DFT results

compound, symmetry, case, theory, remark, result
Ba3Sr9Bi4I4Br8(100), C2, -, r2SCAN meta-GGA, perhaps lowered by a distortion, surface formation energy 0.37 J/m^2
Hf2ZrSe6, P-3m1, -, r2SCAN+D4, -, density 6.42 g/cc; energy above the lowest-energy combination of other phases 7 meV atom⁻¹
BaSrTh2Sc4Pt2Ge2N2, P4/nmm, -, r2SCAN meta-GGA, -, average volume per atom 22.1 A^3/atom
CsTh2Sb3, P-3m1, -, r2SCAN+rVV10, -, E_form -0.95 eV per atom
Zr4N5, P2_1/m, -, r2SCAN meta-GGA, -, shear modulus 127 GPa; E-modulus 321 GPa
K2PtSiTe4, I4/mcm, start: r²SCAN, G0W0 from r2SCAN, -, minimum over k of Ec(k) − Ev(k) in r2SCAN-based G0W0 2.43 eV; G₀W₀/r²SCAN gap difference Eg(direct) − Eg(fundamental) 0.30 eV
NdYMg6, P-43m, H interstitial (H_i), BEEF-vdW, 4f moments left out, binding energy of a single interstitial H atom 0.82 eV; volume change on inserting one H atom 1.3 Å3; net spin moment change of the simulation cell after inserting one hydrogen atom 0.00 μ_B
Hf10Ta2Be4HgSi8Te4, C2/m, -, r2SCAN+rVV10, -, ⟨γ⟩_Wulff 0.43 J/m^2; Wulff area ratio A_{hkl}/A_total for the dominant form 80 %; flatness of the minimum-surface-energy crystal shape 8.28; particle elongation (Gibbs–Wulff construction) 1; particle sphericity from the Wulff construction 0.48
Y2Ta2O5N2, I4122, -, r2SCAN meta-GGA, -, total magnetic moment per atom 0.00 μB per atom
SrCuMg30O32, P4/mmm, -, r2SCAN+U, -, shear modulus 121 GPa; E-modulus 291 GPa
CoPt7, Fm-3m, -, r2SCAN meta-GGA, -, density 19.78 g/cc; energy above the lowest-energy combination of other phases 3 meV atom⁻¹; atomization energy per atom 5.64 eV per atom; DOS at EF 0.94 per eV per atom
ZnPSe2S, P-1, -, HSE06 hybrid DFT, -, E_form -0.44 eV per atom
SrEuCu4O8, I-4m2, -, HSE06 hybrid DFT, -, density 5.60 g/cc; energy above the lowest-energy combination of other phases 59 meV atom⁻¹
GdIn17As6Se36, P1, -, r2SCAN+rVV10, -, density 5.47 g/cc; energy above the lowest-energy combination of other phases 44 meV atom⁻¹
SrSi7P10, P1, -, r2SCAN meta-GGA, -, E_form -0.34 eV per atom
Zr3AlO(130), Cmcm, -, r2SCAN meta-GGA, -, electron work function 3.78 eV
HfTa3C4(100), Pm-3m, -, r2SCAN meta-GGA, "on the TaC side of (100), N next to Ta, H to C and Ta", r²SCAN barrier height Eb for dissociative chemisorption of gaseous NH3 0.22 eV; DFT-r2SCAN reaction barrier for NH3 dissociation from the adsorbed molecular precursor 1.15 eV; TS energy for NH3 bond scission calculated with the r2SCAN meta-GGA 0.22 eV
MnAg3In2, Pm, -, r2SCAN meta-GGA, -, E_form -0.02 eV per atom
NaGdSi2N4, I-4, -, r2SCAN meta-GGA, -, E_form -1.32 eV per atom
Ni3SbAs(211), Amm2, -, RPBE, -, adsorption energy of atomic hydrogen at the GGA-RPBE level 0.16 eV; adsorption energy of atomic oxygen at the GGA-RPBE level 1.06 eV; ΔE_H* − ΔE_O* (RPBE) -0.91 eV
CaMg4Bi2Te2, P-3m1, -, HSE06 hybrid DFT, -, theoretical minimum vertical gap between the valence and conduction bands 1.77 eV
LuI2, P-3m1, (01-13) surface, r2SCAN+D4, perhaps lowered by a distortion, surface formation energy 0.20 J/m^2
ZrIrSi(210), Pnma, -, DFT (PBEsol), -, surface formation energy 2.32 J/m^2
LaZrTaO6, Pna2_1, -, r2SCAN meta-GGA, -, theoretical minimum vertical gap between the valence and conduction bands 4.47 eV